First-principles data

CuAu-ordered InGaP2 (space group P-4m2) by PET-OMat-S (machine-learned potential) → energy of mixing from GaP and InP in the F-43m structure 22.42 meV/atom